Calculated properties

Calculations on Ga1 Se2 Tl1 (100) [I4/mcm, #140] (4.0 Å thick) with r²SCAN yield a surface energy of 0.25 J/m². Calculations on Al1 Mo1 Ru1 (110) [I4mm, #107] (10.4 Å thick) with LDA (remark: doubtful: it includes the strain energy of another functional's geometry) yield a surface energy of 2.76 J/m². With GGA-PBEsol, we obtain for Pb5 Se3 Te2 (010) [Immm, #71] (9.4 Å thick) a surface energy of 0.25 J/m². Calculations on Ir1 Sc1 Y1 (10-10) [P-62m, #189] (18.3 Å thick) with MACE-MPA-0 (machine-learned potential) yield a surface energy of 1.08 J/m².